Computed values

Compound & Method & Remark & Result \\
\hline
amorphous Ta58Pb36Nb6 oxide & r2SCAN+rVV10 & a learned potential made the glass; this method failed its lab check; its conductivities tend to be low & Allen-Feldman thermal conductivity at 600 K 0.604 W m⁻¹ K⁻¹ \\
amorphous Si42N32H26 at 2.024 g/cm³ & r2SCAN+rVV10 & a learned potential made the glass; this method failed its lab check; its conductivities tend to be low & Allen-Feldman thermal conductivity at 600 K 0.751 W m⁻¹ K⁻¹ \\
C$_{53}$H$_{40}$Si$_7$ glass (ρ = 1.927 g/cm³) & r2SCAN+rVV10 & a learned potential made the glass; this method failed its lab check; its conductivities tend to be low & Allen-Feldman thermal conductivity at 600 K 1.11 W m⁻¹ K⁻¹ \\
amorphous Al55Si45 oxynitride with 29% N & r2SCAN+rVV10 & a learned potential made the glass; this method failed its lab check; its conductivities tend to be low & Allen-Feldman thermal conductivity at 600 K 1.57 W m⁻¹ K⁻¹ \\
glassy Hf$_{0.41}$Zr$_{0.32}$Al$_{0.27}$O$_{1.86}$ & r2SCAN+rVV10 & a learned potential made the glass; this method failed its lab check; its conductivities tend to be low & Allen-Feldman thermal conductivity at 600 K 1.11 W m⁻¹ K⁻¹ \\
amorphous Sb43Ge11Se25Te21 & r2SCAN+rVV10 & a learned potential made the glass; this method failed its lab check; its conductivities tend to be low & Allen-Feldman thermal conductivity at 600 K 0.159 W m⁻¹ K⁻¹ \\
Si$_{19}$C$_{53}$O$_9$H$_{19}$ glass (at.%, ρ = 2.348 g/cm³) & r2SCAN+rVV10 & a learned potential made the glass; this method failed its lab check; its conductivities tend to be low & Allen-Feldman thermal conductivity at 600 K 1.27 W m⁻¹ K⁻¹ \\
(SiO$_2$)$_{0.83}$(Al$_2$O$_3$)$_{0.17}$ glass & r2SCAN+rVV10 & a learned potential made the glass; this method failed its lab check; its conductivities tend to be low & Allen-Feldman thermal conductivity at 100 K 0.447 W m⁻¹ K⁻¹; Allen-Feldman thermal conductivity at 150 K 0.632 W m⁻¹ K⁻¹; Allen-Feldman thermal conductivity at 200 K 0.763 W m⁻¹ K⁻¹; Allen-Feldman thermal conductivity at 250 K 0.859 W m⁻¹ K⁻¹; Allen-Feldman thermal conductivity at 400 K 1.03 W m⁻¹ K⁻¹; Allen-Feldman thermal conductivity at 500 K 1.09 W m⁻¹ K⁻¹ \\
amorphous Al65Si35 oxynitride with 20% N & r2SCAN+rVV10 & a learned potential made the glass; this method failed its lab check; its conductivities tend to be low & Allen-Feldman thermal conductivity at 600 K 1.62 W m⁻¹ K⁻¹ \\
Ag$_5$Ge$_{23}$As$_{35}$Se$_{37}$ glass (at.%) & r2SCAN+rVV10 & a learned potential made the glass; this method failed its lab check; its conductivities tend to be low & Allen-Feldman thermal conductivity at 600 K 0.183 W m⁻¹ K⁻¹ \\
(ZnO)$_{0.44}$(GeO$_2$)$_{0.304}$(WO$_3$)$_{0.209}$(Ga$_2$O$_3$)$_{0.047}$ glass & r2SCAN+rVV10 & a learned potential made the glass; this method failed its lab check; its conductivities tend to be low & Allen-Feldman thermal conductivity at 100 K 0.367 W m⁻¹ K⁻¹; Allen-Feldman thermal conductivity at 150 K 0.468 W m⁻¹ K⁻¹; Allen-Feldman thermal conductivity at 200 K 0.532 W m⁻¹ K⁻¹; Allen-Feldman thermal conductivity at 250 K 0.577 W m⁻¹ K⁻¹; Allen-Feldman thermal conductivity at 400 K 0.651 W m⁻¹ K⁻¹; Allen-Feldman thermal conductivity at 500 K 0.676 W m⁻¹ K⁻¹ \\
Ge$_7$As$_7$Te$_{63}$S$_{23}$ glass (at.%) & r2SCAN+rVV10 & a learned potential made the glass; the alloy has partly unmixed; this method failed its lab check; its conductivities tend to be low & Allen-Feldman thermal conductivity at 100 K 0.131 W m⁻¹ K⁻¹; Allen-Feldman thermal conductivity at 150 K 0.136 W m⁻¹ K⁻¹; Allen-Feldman thermal conductivity at 200 K 0.138 W m⁻¹ K⁻¹; Allen-Feldman thermal conductivity at 250 K 0.139 W m⁻¹ K⁻¹; Allen-Feldman thermal conductivity at 400 K 0.141 W m⁻¹ K⁻¹; Allen-Feldman thermal conductivity at 500 K 0.141 W m⁻¹ K⁻¹ \\